Simulation summary

| crystal | space group | case | functional | remark | result |
|---|---|---|---|---|---|
| added Co atom in a-TiSi2O6 | - | net charge -1, mean of per-cell minimum-energy sites | r²SCAN | this method missed its lab check; a learned potential made the glass; charge or spin leaves the guest in some cells; an electronic state is unsure | distance between Co and the closest atom 1.79 Å |
| an extra Co atom in amorphous Ge2As3Se5 | - | charge +1, mean over cells' lowest sites | r²SCAN | this method missed its lab check; a learned potential made the glass; the guest binds to a flaw of the glass in some cells | distance between Co and the closest atom 2.38 Å |
| cubic Ag | Fm-3m | Co_Ag at the 1/2⟨110⟩ edge dislocation, b = 1/2⟨110⟩, line direction ⟨112⟩, slip plane (111), defect spacing of 9.9 Å along the line | PBEsol | - | bulk value of the shortest Co bond length 2.81 Å; Löwdin charge of Co in the bulk 0.15 e; Hirshfeld moment on the Co atom in the bulk crystal 1.69 μ_B |